Calculated properties

r2SCAN predicts that TiHf$_{2}$Si$_{6}$ (space group No. 21) has a phonon-limited resistivity at 300 K of 16 μΩ cm. PBEsol gives ZnTi$_{2}$Hf (space group No. 123) a phonon-limited resistivity at 300 K of 45 μΩ cm. r2SCAN predicts that Cu$_{2}$ScSi$_{2}$ (space group No. 139) has a phonon-limited resistivity at 300 K of 10 μΩ cm. r2SCAN gives YAuNiGe2 (space group I-4m2) (on the lattice of YCuNiGe2) a phonon-limited resistivity at 300 K of 16 μΩ cm. PBEsol gives Rh$_{3}$Ta$_{4}$ (space group No. 191) a phonon-limited resistivity at 300 K of 36 μΩ cm. PBEsol predicts that In$_{5}$AgCa (space group No. 123) has a phonon-limited resistivity at 300 K of 17 μΩ cm. r2SCAN gives Rh$_{3}$Ru$_{3}$MoW (space group No. 38) a phonon-limited resistivity at 300 K of 13 μΩ cm. r2SCAN gives ordered Co$_{2}$Hf$_{0.5}$Ti$_{0.5}$Si$_{2}$ (space group No. 65) a phonon-limited resistivity at 300 K of 16 μΩ cm. r2SCAN predicts that WNbSiP (space group No. 44) (remark: doubtful) has a phonon-limited resistivity at 300 K of 24 μΩ cm. r2SCAN gives Mo$_{2}$WTa (space group No. 65) a phonon-limited resistivity at 300 K of 5 μΩ cm. r2SCAN gives Si$_{4}$C$_{3}$Ge (space group No. 215) (-3% (001) biaxial strain) (remark: doubtful) a phonon-limited resistivity at 300 K of 37 μΩ cm. PBEsol predicts that AgPdCa (space group No. 74) has a phonon-limited resistivity at 300 K of 8 μΩ cm. PBEsol predicts that PdNb$_{6}$W (space group No. 139) has a phonon-limited resistivity at 300 K of 21 μΩ cm. PBEsol predicts that RhPt2Al4 (space group R-3m) has a phonon-limited resistivity at 300 K of 5 μΩ cm. r2SCAN predicts that CdPt$_{3}$ (space group No. 187) has a phonon-limited resistivity at 300 K of 17 μΩ cm. PBEsol predicts that GaIr$_{2}$Zr (space group No. 139) (in the TiIr$_{2}$Ga lattice) has a phonon-limited resistivity at 300 K of 9 μΩ cm. r2SCAN gives Nb2PtAu (space group P4/mmm) (on the lattice of Nb2PtNi) a phonon-limited resistivity at 300 K of 9 μΩ cm. r2SCAN predicts that TiNbC (space group No. 129) (remark: doubtful) has a phonon-limited resistivity at 300 K of 40 μΩ cm. PBEsol gives SrLaCu2Sb2 (space group P-3m1) a phonon-limited resistivity at 300 K of 60 μΩ cm. r2SCAN predicts that ordered Ti$_{1.5}$Zr$_{1.5}$Au (space group No. 155) (in the Ti$_{3}$Nb$_{3}$Au$_{2}$ lattice) has a phonon-limited resistivity at 300 K of 36 μΩ cm. PBEsol gives SnZnZr$_{4}$C$_{2}$ (space group No. 187) a phonon-limited resistivity at 300 K of 56 μΩ cm. r2SCAN predicts that Hf$_{4}$Mg$_{2}$CN (space group No. 164) (in the Mg$_{2}$Ti$_{4}$CN lattice) has a phonon-limited resistivity at 300 K of 23 μΩ cm. PBEsol predicts that TiTaGe (space group No. 189) (in the ZrTiGe lattice) (remark: doubtful) has a phonon-limited resistivity at 300 K of 195 μΩ cm. PBEsol gives Al$_{3}$Ru$_{2}$ (space group No. 139) a phonon-limited resistivity at 300 K of 9 μΩ cm.